Calculated properties

When Ni_Pd (site 3 of 3) in Ti4Pd5Zn (space group P4/mmm) (on 1 of 20 sublattice sites) is calculated with DFT-PBEsol, the mean density of states in a window of roughly ±0.4 eV centred on EF is 0.978 states/eV per atom and the largest local magnetic moment (spin contribution) is 0.231 μ_B.
We ran r2SCAN+D3(BJ)-ATM on neutral V_Cu in CuF3 (copper(III) fluoride) (space group P6322) (24-atom host supercell) and found that its largest local magnetic moment (spin contribution) is 1.117 μ_B.
We ran hybrid DFT (HSE06) on a (11-20)-oriented surface of HfNb2VN4 (space group P3m1) (thickness t = 5.9 Å) and found that its net spin moment is 0.3 μB/atom.
When a (100)-oriented surface of ZrNi2Al5 (space group I4/mmm) (thickness t = 10.0 Å) is calculated with hybrid DFT (HSE06), the mean density of states in a window of roughly ±0.2 eV centred on EF is 0.302 states/eV per atom.
When Sn2GeSi4C3 (space group Cm) is calculated with PET-MAD-S 1.6 (machine-learned potential), the enthalpy of formation is 0.4 eV atom⁻¹.
We ran MS-PBEl on the (10-10) surface of Pb5CdS6 (space group P-3m1) (10.7 Å film) and found that its computed Eg is 1.1 eV.
When Si_Ga in Pd7GaAs2 (space group I4/mmm) (on 1 of 5 sublattice sites) is calculated with DFT (r2SCAN), the lattice parameter a is 3.952 Å, the lattice constant c is 20.30 Å, the average bond length at the dopant site (12 nearest neighbors) is 2.749 Å and the relative change in volume per atom is -0.082 %.
We ran DFT (r2SCAN) on N_O (site 7 of 9) in TiNbO4 (space group Cm) (dopant: N, 8.33%) (remark: doubtful: the result may have an error that comes from the set-up or the analysis) and found that its mean density of states in a window of roughly ±0.4 eV centred on EF is 0.487 states/eV per atom.